When rhombohedral ZnGeF₆ in No. 148 is calculated with DFT-r2SCAN, the elastic stiffness C11 is 69.6 GPa, the elastic stiffness C12 is -7.7 GPa, the elastic stiffness C13 is 32.7 GPa, the elastic stiffness C33 is 111 GPa, the elastic stiffness C44 is 51.8 GPa and the elastic stiffness C14 is -21.6 GPa.
We ran DFT-HSE06 on K4U3NbO12 in Im-3m and found that its calculated E_gap is 3.6 eV.
We ran DFT-r2SCAN on Ta6CoGa2 in P-62m and found that its interband part of Im ε(ω) at a photon energy of 0.5 eV is 45, its interband part of Im ε(ω) at a photon energy of 0.75 eV is 54, its interband part of Im ε(ω) at a photon energy of 1 eV is 31, its interband part of Im ε(ω) at a photon energy of 1.25 eV is 33, its interband part of Im ε(ω) at a photon energy of 1.5 eV is 32 and its interband part of Im ε(ω) at a photon energy of 2 eV is 23.
We ran DFT-r2SCAN on tetragonal Al₅CoMn in No. 123 and found that its small-sphere absorption in water over the 400–700 nm range is 14 μm²/μm³ and its small-sphere absorption in water over the 700–1350 nm range is 5.5 μm²/μm³.
We ran DFT-r2SCAN on monoclinic RuNbTa₃ in No. 12 and found that its unscreened intraband plasma energy is 4.33 eV, its minimum Drude plasma frequency over polarization directions is 3.69 eV, its first (lowest) plasmon energy is 22.88 eV, its Q_LSP (−ε′/ε″) at 633 nm is 0.18, its solar absorptance αs (opaque) is 35 % and its T_vis of a 10 nm film is 16 %.
We ran r2SCAN shifted to the HSE06 gap on triclinic NaB₄O₈H₅F₂ in No. 2 and found that its refractive index (589 nm, nearly ⊥ bc plane) is 1.38, its refractive index (589 nm, 3° from c) is 1.48 and its refractive index at 589 nm nearly normal to the ac plane is 1.49.
We ran r2SCAN+rVV10 on PbGa2Cl6 in C2/c and found that its Cl 3p orbital occupancy per atom is 5.4 and its occupied Cl 3p band center relative to the valence band maximum is -2.57 eV.
When TiPd12Ag3 in P4/mmm is calculated with DFT-r2SCAN, the resistivity × MFP, worst axis is 15.1 ×10⁻¹⁶ Ω m² and the transport spin polarization Pt is 4 %.
When rhombohedral Al₂Fe₃V₃ in No. 160 is calculated with DFT-r2SCAN, the small-sphere absorption in water over the 400–700 nm range is 7.6 μm²/μm³ and the small-sphere absorption in water over the 700–1350 nm range is 1.8 μm²/μm³.
When orthorhombic ZrInCuTe₂S in No. 63 is calculated with DFT-r2SCAN, the Vzz at the Cu nucleus is 2.55 ×10²¹ V/m², the η of the EFG at Cu is 0.81, the Cu quadrupolar coupling magnitude is 13.6 MHz, the highest NQR transition frequency for Cu is 7.49 MHz, the Vzz at the In nucleus is -4.96 ×10²¹ V/m² and the η of the EFG at In is 0.24.
We ran DFT-r2SCAN on La3Pd8Cu in R3m and found that its resistivity × MFP, worst axis is 51.6 ×10⁻¹⁶ Ω m².
When orthorhombic MnK₂S₃ in No. 63 is calculated with r2SCAN+rVV10, the heat of formation is -1.1 eV per atom.